First-principles data

## Ne + Xe system (two neutral atoms in free space), lowest electronic state found, head-on collision, vs. center-of-mass energy
scalar-relativistic MP2 results
remark: the same calculation in r2SCAN missed its lab check on noble gases' repulsion below 80 eV
distance of closest approach (at 1 eV): 2.351 Å
distance of closest approach (at 3 eV): 2.033 Å
distance of closest approach (at 10 eV): 1.653 Å
distance of closest approach (at 30 eV): 1.297 Å
distance of closest approach (at 100 eV): 0.991 Å
distance of closest approach (at 300 eV): 0.754 Å

## amorphous phase of In-Ga-Zn-O with 1:1:4 cation stoichiometry, O atom (bonded to 2 In and 2 Zn at 2.01 to 2.22 Å), pristine, quenched model 1
r²SCAN with semicore states results
remark: such values missed their lab check; a learned potential made the glass
quadrupole coupling C_Q of ¹⁷O: 2.15 MHz

## AlH(CH₃)F* → AlH(CH₃)* + F* on Al/Ir-terminated IrAl(110)
r²SCAN+rVV10//rev-vdW-DF2 results
remark: this method puts whole depositions too far uphill; a bond is so stretched that an adsorbate may be little more than its pieces
reaction energy (each species adsorbed separately): 1.08 eV

## initially bare Si(100), with buckled dimers (p(2×2)), after adsorbing 13.5 Cl per nm², 1.18 nm² cell
r²SCAN+rVV10 results
remark: a rebuilt layer, which a real surface needn't reach; this method missed its lab check on level shifts
shift of the vacuum level from the unmodified surface (against the potential deep in the slab): 0.69 eV

## Ir(211) surface reaction CF3COCHCOCF3(ad) → CF₃C(O)CC(CF₃)O(ad) + H(ad), hfac: hexafluoroacetylacetonate
harmonic transition-state theory on RPBE//rev-vdW-DF2 results
log10 of the forward rate constant in s⁻¹ (200 °C): 6.7
log10 of the forward rate constant in s⁻¹ (300 °C): 7.8
log10 of the forward rate constant in s⁻¹ (400 °C): 8.6
log10 of the backward rate constant in s⁻¹ (300 °C, per site at unit coverages): 3.5

## the reaction Ti(N(CH3)2)* → Ti(CH3NCH2)* + H* on Si-terminated C54-TiSi2(111)
RPBE//rev-vdW-DF2 results
remark: this method puts whole depositions too far uphill
reaction energy (each species adsorbed separately): 0.67 eV

## gaseous AlMe(PH3), name: methyl(phosphine)aluminium
ωB97M-V//ωB97X-D3(BJ) results
ground-state spin multiplicity: 1

## substitutional CH₂ on the Se site in a freestanding 2H-WSe₂ monolayer
rev-vdW-DF2 results
remark: a lower bound, as the guest's own compounds aren't counted; not checked against measurements
formation energy when neutral (W-rich, with C from graphite and H from H2 gas): 0.97 eV
formation energy when neutral (Se-rich, with C from graphite and H from H2 gas): 1.71 eV

## non-crystalline HfO₂ with 6.7 surface OH groups per square nanometer, reaction HfCl4 → HfCl3* + Cl* at a full inhibitor layer of 2,2,6,6-tetramethyl-3,5-heptanedione (enol) (bound by Hthd + OH* → C11H19O2* + H2O; 1.7 per nm²), less one molecule per cell,, 1.19 nm² periodic slab, gas held at 10 Pa
transition-state theory on ωB97M-V//r²SCAN+rVV10 results
remark: not checked against measurements; one patch of a glass that a learned potential made; with estimated vibrations
log10 of the rate constant of the reaction from the adsorbed state in s⁻¹ (250 °C): 7.8

## SiH₂CH₃ dissociation into CH₃ and SiH₂ on the Ni-terminated (100) surface of δ-Ni₂Si (lattice axes b < a < c)
RPBE//rev-vdW-DF2 results
remark: not checked against measurements
reaction energy (each species adsorbed separately): 0.91 eV

## conversion of RhCl(CO)₂* + SiH₃* to Rh(CO)₂* + SiH₃Cl* on the Si-terminated (011) slab of RhSi in the MnP structure (unit cell with b < a < c)
harmonic transition-state theory on optB88-vdW//rev-vdW-DF2 results
remark: the same calculation in rev-vdW-DF2 missed its lab check on barriers; further bonds break past the saddle
log10 of the forward rate constant in s⁻¹ (200 °C, per site at unit coverages): 3.8
log10 of the forward rate constant in s⁻¹ (300 °C, per site at unit coverages): 5.5
log10 of the forward rate constant in s⁻¹ (400 °C, per site at unit coverages): 6.7
log10 of the backward rate constant in s⁻¹ (300 °C, per site at unit coverages): 7.9

## Σ = 3 (774)_1/(558)_2 asymmetrical [11̄0] tilt boundary in b.c.c. molybdenum
LAK + Landauer transport results
remark: the same calculation in r2SCAN missed its lab check
specific resistance: 0.873 fΩ m²
mean electron reflection probability: 50.2 %
Landauer conductance per area: 0.5751 ×10¹⁵ S/m²

## HfN (hafnium nitride) (No. 225), Pt in an interstitial position
DFT-r2SCAN results
remark: not checked against measurements; it pushes an atom of N off its site
solution energy (against bulk Pt): 8.59 eV

## an O dangling bond (backed by one Ge) near the interface of GeO2 on Ge(001), 5.0 Å into the amorphous GeO2 from interface 2
TASK results
remark: one site in one model; shallow levels aren't counted
stable charge across the gap of Ge: -1 e

## ZrO₂ with the monoclinic P21/c structure, La acceptors on 12.5% of the cation sublattice, O-site vacancies (3.12%) providing charge compensation, in-plane cell vectors of the polar phase's (001) plane scaled by 0% biaxial strain, own orientation of lowest energy, one special quasi-random Zr₂₈La₄O₆₂ cell
r²SCAN+rVV10 results
effective coordination number of La: 6.6
mean bond length of La: 2.395 Å
effective coordination number of Zr: 6.4
mean bond length of Zr: 2.134 Å
effective coordination number of O: 3.2
mean bond length of O: 2.147 Å

## initially bare Ru(10-10), after adsorbing 8.7 O per nm², removal of one surface atom as RuO4(g), 0.92 nm² cell
r²SCAN+rVV10 results
remark: not checked against measurements; an upper bound; r2SCAN+rVV10's magnetism here may be an artefact
removal energy (at the easiest site found, with any ligands taken from the surface): 9.53 eV

## gaseous Ta(OH)2⁺, triplet, cation of: dihydroxotantalum
ωB97X-D3(BJ) results
remark: a ground state's spin is unsure
Ta-O distance (center to ligand): 1.827 Å
O-Ta-O angle: 136 degrees

## Mo at the coincidence interface of Ru(0001) with bcc Ta(110), areal solute density 1/0.76 nm⁻², commensurate 6:5 surface cells, θ = 19.5°, ε(Ta) = 0.2%, -1.8%
DFT-PBEsol results
remark: the same calculation in r2SCAN missed its lab check; an idealized interface, with no sites tried inside the Ta; the conductor would break within itself first
Rice-Wang change in the work of separation per solute atom (negative if embrittling) (solute on the Ru fracture surface): -0.23 eV

## one added water molecule (whole or as two hydroxyls) in amorphous In-Ga oxide (In:Ga = 1:1)
DD-PBE0 results
remark: a learned potential made the glass; not checked against measurements, and a related check on crystals missed
standard deviation over sites beside voids of the energy as two hydroxyls less that as the whole molecule: 0.22 eV

## non-crystalline Al₂O₃ carrying 7.2 OH per nm² of surface, surface Al atom (bonded to 3 O, and to S of the adsorbate; 1.7 Å below the adsorbate-free surface's top heavy atom) beside reacted atomic S (turned into HOS (with OH from the slab, on Al)), adsorbed at an areal density of 0.90/nm²
PBEsol ΔSCF on r²SCAN+rVV10 geometries results
remark: its lab check passed, but had no case like this; one small patch, and a learned potential made the glass; the surface is metastable, as it has a lower form; its calibration, in a metal, may not carry over; other products may be lower
core-level Al 2p3/2 binding energy (from the vacuum level of the adsorbate-free surface, calibrated to one measured line): 79.41 eV

## tetragonal (P42/nmc) HfO2 with Nd on 6.25% of the cation sites and compensating vacancies on 1.56% of the O sites, stress-free, one quasi-random Hf30Nd2O63 cell
DFT-HSE06 results
remark: the same calculation in r2SCAN+rVV10 missed its lab check; the tetragonal cell is distorted, and is tetragonal only on average
mean static permittivity (at fixed strain): 37.7
lowest principal static permittivity (at fixed strain): 23.7
middle principal static permittivity (at fixed strain): 33.0
highest principal static permittivity (at fixed strain): 56.6

## zinc-blende SiGe, C in an interstitial position, an ordered alloy, charge +1, spin 1/2, about C2v symmetry, nucleus: Si with 4 Ge at 2.33 to 2.41 Å, 3.49 Å from the atom with the most spin, mean of 2 alike
r²SCAN on HSE06 geometries results
remark: sensitive to the k-mesh
net spin on the atom (in its Voronoi cell): 0.033 electrons

## aqueous silicon–hydrogen bond oxidation in the SiH₂(GeH₃)–H cluster model of SiGe with HO₂⁻ as the oxidizing agent, 3 extra explicit H2O, [etchant] = 1 M, multistep oxidation pathway
ωB97M-V/SMD//B3LYP-D4 results
remark: this method missed its lab check; the change with temperature is unreliable; probably too high, as this functional overestimates saddles with a long O-O bond
Gibbs energy barrier at 80 °C (largest rise from the reactants or any minimum reached first): 94.1 kJ/mol
log10 of the Eyring rate per bond in s⁻¹ (80 °C, 1 mol/L of etchant): -1.0

## aqueous cleavage of the Si-Si bond of Si(AsH2)(SiH3)(OH)-SiH3 (a cluster model of silicon with arsenic) by OH⁻, microsolvated by 3 extra waters, 1 mol/L etchant, associative route
ωB97M-V/SMD//B3LYP-D4 results
remark: this method missed its lab check
electronic energy of the reactant complex relative to the separated reactants: -80.1 kJ/mol
electronic energy of the first transition state relative to the separated reactants (Si-O forms): -36.6 kJ/mol
electronic energy of the first intermediate relative to the separated reactants (adduct): -75.4 kJ/mol
electronic energy of the second transition state relative to the separated reactants (Si-Si breaks): -52.6 kJ/mol
electronic energy of the second intermediate relative to the separated reactants (with the bond broken and a new group on the center): -67.8 kJ/mol
electronic energy of the third transition state relative to the separated reactants (H transfer): -56.0 kJ/mol

## silicon–bromine bond scission in SiH₃-Br on reaction with HF₂⁻ under aqueous conditions, 3 additional explicit H₂O, etchant at 1 mol L⁻¹, alternative pathway (associative) rather than the lowest found
ωB97M-V/C-PCM//B3LYP-D4 results
remark: this method missed its lab check; rough, as a constrained structure stands in for a saddle
Gibbs energy barrier at 25 °C (largest rise from the reactants or any minimum reached first): 47.5 kJ/mol

## amorphous phase of In-Ga-Zn-O with 4:1:1 cation stoichiometry, In atom (bonded to 6 O at 2.09 to 2.27 Å), pristine, quenched model 3
LAK on r²SCAN geometries results
remark: such values missed their lab check, which had only other elements; a learned potential made the glass
quadrupole coupling C_Q of ¹¹⁵In: 173 MHz

## bare RuAl (110) substrate, surface Ru atom (bonded to 6 Al and 4 Ru, and to N of the adsorbate; 0.2 Å above the adsorbate-free surface's top heavy atom) beside intact adsorbed HNEtMe, adsorbed at an areal density of 1.00/nm²
r²SCAN+rVV10 results
shortest bond length Ru-Al: 2.58 Å
longest bond length Ru-Al: 2.67 Å
shortest bond length Ru-Ru: 2.98 Å
longest bond length Ru-Ru: 3.09 Å
bond length Ru-N (to the adsorbate): 2.28 Å

## bulk GaAs (F-43m) in which 1.56% of the gallium sites are occupied by cadmium (impurity density 3.4×10²⁰ cm⁻³), periodic charge-neutral doping, pristine r2SCAN lattice constants, SOC not included
TASK on r²SCAN geometries results
remark: the same calculation in HSE06 missed its lab check
rise of the absorption edge (undoped host with as many holes in rigid bands): 0.284 eV
optical effective mass (undoped host with as many holes in rigid bands): 0.385 m_e
unscreened plasma energy (undoped host with as many holes in rigid bands): 1.11 eV

## interstitial H in amorphous In-Ga-Zn oxide (In:Ga:Zn = 3:1:2), 168-atom sample no. 4
DFT-HSE06 results
remark: a learned potential made the glass; the activation energy is too high, to judge by measurements
long-range migration barrier from the deepest site (charge +1): 1.23 eV

## InGaZnO₄ (amorphous, quench rate = 270 K/ps), O atom (bonded to 2 In and 1 Ga; 3.92 Å from the defect) at an O vacancy holding one H (charge +1; as H on metal; the missing O was bonded to 2 In, 1 Ga and 1 Zn; nearest metals In at 2.0 Å, Zn at 2.2 Å, In at 2.8 Å, Ga at 3.3 Å and Ga at 3.5 Å)
DFT-r2SCAN results
remark: such values missed their lab check; a learned potential made the glass; includes a lasting rearrangement of the glass
quadrupole coupling C_Q of ¹⁷O: 4.28 MHz
field-gradient asymmetry η: 0.58

## gaseous ZrF3, name: zirconium trifluoride
ωB97X-D3(BJ) results
Hirshfeld charge on the Zr atom: 0.85 e
Hirshfeld charge on each F atom: -0.28 e
Hirshfeld spin population on the Zr atom: 0.97
Hirshfeld spin population on each F atom: 0.01

## monolayer α-In₂Se₃ (tetrahedral side up) atop monolayer α-In₂Se₃ (tetrahedral side down) in the AbBcA BaCcB arrangement, under +1% biaxial strain, stacking listed bottom to top, anions in uppercase
DFT (LDA) results
remark: not checked against measurements
valence band maximum relative to the vacuum above: -5.099 eV
conduction band minimum relative to the vacuum above: -4.730 eV